* the aqueous cleavage of the Si-N bond of Si(NH2)2F-NHSiH3 (a cluster model of silicon nitride) by H3PO4, 4 further explicit waters, etchant at 1 mol/L, associative path: LC-ωPBE-D3(BJ)/SMD//B3LYP-D4 (remark: this method missed its lab check; the change with temperature is unreliable; probably overstates the barrier, as another protonated group would leave first; ωB97M-V's Si-N barriers are far below those from measured etch rates) per-bond log10 TST rate (rate in s⁻¹) for 1 M etchant at T = 80 °C 6.4, per-bond log10 TST rate (rate in s⁻¹) for 1 M etchant at T = 160 °C 7.8
* F⁻-induced scission of the Ge-H bond of Ge(GeH3)(OH)2-H (a Ge model cluster) in water, 3 extra explicit H2O, [etchant] = 1 M, associative pathway: LC-ωPBE-D3(BJ)/SMD//B3LYP-D4 (remark: this method missed its lab check; the change with temperature is unreliable; ωB97M-V's barriers for Ge and SiGe are far above those from measured etch rates) per-bond log10 TST rate (rate in s⁻¹) for 1 M etchant at T = 80 °C -11.7
* H3O⁺-assisted cleavage of the Si–N bond by HF in water for the Si(OH)3-NHCH3 cluster model of SiCN, explicit solvation by 3 extra waters, 1 molar etchant in preassociated form, associative channel: LC-ωPBE-D3(BJ)/SMD//B3LYP-D4 (remark: this method missed its lab check; the change with temperature is unreliable; ωB97M-V's Si-N barriers are far below those from measured etch rates) log10 of the Eyring rate constant per bond (s⁻¹) at 80 °C and 1 M preassociated etchant 6.3
* the aqueous cleavage of the Ga-P bond of Ga(OH)2(H2O)-PH2 (a cluster model of GaP) by acid hydrolysis with H3O⁺, 2 further explicit waters, etchant at 1 mol/L, hydrolysis: LC-ωPBE-D3(BJ)/SMD//B3LYP-D4 (remark: this method missed its lab check; the change with temperature is unreliable; the metal has fewer neighbors than in many solids, so may react far more easily than its film; the metal may hold too few waters; ωB97M-V's barriers on metals are below measured ones) per-bond log10 TST rate (rate in s⁻¹) for 1 M etchant at T = 80 °C 4.5, per-bond log10 TST rate (rate in s⁻¹) for 1 M etchant at T = 160 °C 6.0
* the aqueous cleavage of the Al-N bond of Al(OH)2(H2O)-NHAl(OH)2(H2O) (a cluster model of AlN) by water, 3 further explicit waters, in pure water, hydrolysis: ωB97M-V/C-PCM//B3LYP-D4 (remark: this method missed its lab check; the change with temperature is unreliable; the metal has fewer neighbors than in many solids, so may react far more easily than its film; the metal may hold too few waters; ωB97M-V's barriers on metals are below measured ones; forms with a further bridge, which can be much lower, were left out) log10 of the Eyring rate constant per bond (s⁻¹) in pure water at 80 °C 4.1, log10 of the Eyring rate constant per bond (s⁻¹) in pure water at 160 °C 5.2
* aqueous cleavage of the Si-N bond of SiCl(OH)2-NHSiH3 (a cluster model of nitride with leftover Cl) by HF, 3 extra explicit H2O, [etchant] = 1 M, associative pathway: ωB97M-V/C-PCM//B3LYP-D4 (remark: this method missed its lab check; the change with temperature is unreliable; ωB97M-V's Si-N barriers are far below those from measured etch rates) per-bond log10 TST rate (rate in s⁻¹) for 1 M etchant at T = 80 °C 3.8
* attack by two HF(aq) on the SiN_x model cluster Si(NHSiH3)2(OH)-NHSiH3 with rupture of the Si–N bond, explicit solvation by 3 extra waters, 1 molar etchant in preassociated form, associative channel: r2SCAN-D4/SMD//B3LYP-D4 (remark: this method missed its lab check; the change with temperature is unreliable; ωB97M-V's Si-N barriers are far below those from measured etch rates) log10 of the Eyring rate constant per bond (s⁻¹) at 80 °C and 1 M preassociated etchant 5.3
* attack of OH⁻, accompanied by N(CH3)4⁺, that cleaves the Si–O bond of Si(OH)F2-OSiH3 (a molecular model of SiO2) in water, explicit solvation by 3 extra waters, 1 molar etchant in preassociated form, associative channel: r2SCAN-D4/SMD//B3LYP-D4 (remark: this method missed its lab check; the change with temperature is unreliable) log10 of the Eyring rate constant per bond (s⁻¹) at 80 °C and 1 M preassociated etchant 5.3
* HF attack on a Si(OSiH3)F2-OSiH3 cluster representing SiO2 with Si–O bond rupture in aqueous medium, 4 extra explicit H2O, [etchant] = 1 M, associative pathway: ωB97M-V/C-PCM//B3LYP-D4 (remark: this method missed its lab check; the change with temperature is unreliable) per-bond log10 TST rate (rate in s⁻¹) for 1 M etchant at T = 80 °C 2.5
* aqueous Si(OSiH3)2F-OSiH3 + OH⁻ reaction (Si–O cleavage, SiO2 cluster model), 3 extra explicit H2O, [etchant] = 1 M, associative pathway: r2SCAN-D4/SMD//B3LYP-D4 (remark: this method missed its lab check; the change with temperature is unreliable) per-bond log10 TST rate (rate in s⁻¹) for 1 M etchant at T = 80 °C 5.4
* the aqueous cleavage of the Si-Ge bond of Si(GeH3)(OH)2-GeH3 (a cluster model of SiGe) by F⁻ with NH4⁺, 3 further explicit waters, etchant at 1 mol/L, its parts already together, associative path: r2SCAN-D4/SMD//B3LYP-D4 (remark: this method missed its lab check; the change with temperature is unreliable; ωB97M-V's barriers for Ge and SiGe are far above those from measured etch rates) log10 of the Eyring rate constant per bond (s⁻¹) at 80 °C and 1 M preassociated etchant 6.4
* Si-N bond scission by aqueous HF in Si(NH2)F2-NH2 (a model cluster for Si3N4), 3 extra explicit H2O, [etchant] = 1 M, associative pathway: DLPNO-CCSD(T)/CBS//B3LYP-D4 plus ωB97M-V/SMD solvation (remark: this method missed its lab check; the change with temperature is unreliable; ωB97M-V's Si-N barriers are far below those from measured etch rates) per-bond log10 TST rate (rate in s⁻¹) for 1 M etchant at T = 80 °C 5.2
* the aqueous cleavage of the Si-Si bond of SiH(SiH3)2-SiH3 (a cluster model of silicon) by HF with HCl, 3 further explicit waters, etchant at 1 mol/L, its parts already together, direct path with no adduct: ωB97M-V/C-PCM//B3LYP-D4 (remark: this method missed its lab check; the change with temperature is unreliable) log10 of the Eyring rate constant per bond (s⁻¹) at 80 °C and 1 M preassociated etchant -9.4
* HF-induced Si-Cl cleavage in Si(SiH3)3-Cl (halogen-etched Si cluster model, aqueous), 3 extra explicit H2O, [etchant] = 1 M, associative pathway: ωB97M-V/C-PCM//B3LYP-D4 (remark: this method missed its lab check; the change with temperature is unreliable; rough, as its top isn't a saddle; a lower path may exist) per-bond log10 TST rate (rate in s⁻¹) for 1 M etchant at T = 80 °C 2.1
* hydrolysis of the Ga–N bond in the GaN cluster model GaCl2(H2O)-NH2 by H2O in aqueous solution, hydrolyzed in pure water, 3 more waters included explicitly: PBE0-D3(BJ)/SMD//B3LYP-D4 (remark: this method missed its lab check; the change with temperature is unreliable; the metal has fewer neighbors than in many solids, so may react far more easily than its film; the metal may hold too few waters; ωB97M-V's barriers on metals are below measured ones) log10 of the Eyring rate constant per bond (s⁻¹) in pure water at 80 °C 4.2, log10 of the Eyring rate constant per bond (s⁻¹) in pure water at 160 °C 4.5
* aqueous cleavage of the In-N bond of In(OH)2(H2O)-NHIn(OH)2(H2O) (a cluster model of InN) by H2O2 (keeping its O-O bond), 3 extra explicit H2O, [etchant] = 1 M, incoming ligand coordinates to the metal first: ωB97M-V/C-PCM//B3LYP-D4 (remark: this method missed its lab check; the change with temperature is unreliable; the metal has fewer neighbors than in many solids, so may react far more easily than its film; the metal may hold too few waters; ωB97M-V's barriers on metals are below measured ones; forms with a further bridge, which can be much lower, were left out) per-bond log10 TST rate (rate in s⁻¹) for 1 M etchant at T = 80 °C 1.5